1. OsPTe (space group P2_1/c, #14), non-spin-polarized: PBE ΔHf -0.36 eV/atom
2. MgReO4 (space group P2/c, #13): r2SCAN cell volume per atom 10.9 Å³/atom
3. UCu2Ge2 (space group I4/mmm, #139): PBE cell volume per atom 17.1 Å³/atom
4. CsMn3S4 (space group P2, #3): r2SCAN ΔHf -1.10 eV/atom